First-principles data

HSE06 ΔSCF on r2SCAN+rVV10 geometries run on pristine β-Si3N4(10-10), surface Si atom (bonded to 3 N, and to O of the adsorbate; 0.2 Å above the adsorbate-free surface's top heavy atom) beside intact adsorbed MeOH, adsorbed at a surface density of 0.76 × 10¹⁴ per cm² (remark: its lab check passed, but had no case like this) finished: core-level Si 2p3/2 binding energy (from the vacuum level of the adsorbate-free surface, calibrated to one measured line) = 108.49 eV, core-level Si 2p3/2 binding-energy shift (relative to the substrate's own line) = 1.06 eV
HSE06 ΔSCF on r2SCAN+rVV10 geometries run on H/Si(110) (1 ML, one H on each top Si), surface Si atom (bonded to H and 3 Si; 2.0 Å below the adsorbate-free surface's top heavy atom) beside reacted Cl2 (split into 2 × Cl (on Si)), adsorbed at a surface density of 0.80 × 10¹⁴ per cm² (remark: other products may be lower) finished: core-level Si 2p3/2 binding energy (from the vacuum level of the adsorbate-free surface, calibrated to one measured line) = 104.12 eV, core-level Si 2p3/2 binding-energy shift (relative to the substrate's own line) = 0.16 eV
PBEsol ΔSCF on r2SCAN+rVV10 geometries run on Si0.5Ge0.5(100) with Si–OH and Ge–H on every dimer, alternating sides along the dimer row, surface Si atom (bonded to Si and 2 Ge, and to Si of the adsorbate; 1.6 Å below the adsorbate-free surface's top heavy atom) beside reacted Si2H6 (split into SiH3 (on Si) and H4OSi (with OH from the slab, with no bond to the surface)), adsorbed at a surface density of 0.82 × 10¹⁴ per cm² (remark: its lab check passed, but had no case like this; one random arrangement of the alloy; other products may be lower) finished: core-level Si 2p3/2 binding energy (from the vacuum level of the adsorbate-free surface, calibrated to one measured line) = 103.80 eV, core-level Si 2p3/2 binding-energy shift (relative to the substrate's own line) = 0.04 eV